| Crystal | Theory | Remark | Result |
|---|---|---|---|
| (CH<sub>3</sub>)<sub>3</sub>CN* → CH<sub>3</sub>C(CH<sub>2</sub>)(CH<sub>3</sub>)N* + H* on the Si-terminated Mo<sub>3</sub>Si(110) surface | rev-vdW-DF2 | this method missed its lab check | forward activation barrier from the adsorbed reactant 1.34 eV |
| HCHO(a) → HCO(a) + H(a) on NiSi(111)-Ni/Si | r2SCAN+rVV10//rev-vdW-DF2 | the same calculation in rev-vdW-DF2 missed its lab check | forward activation barrier from the adsorbed reactant 0.90 eV; energy of the activated complex relative to the reactant in the gas phase -1.63 eV |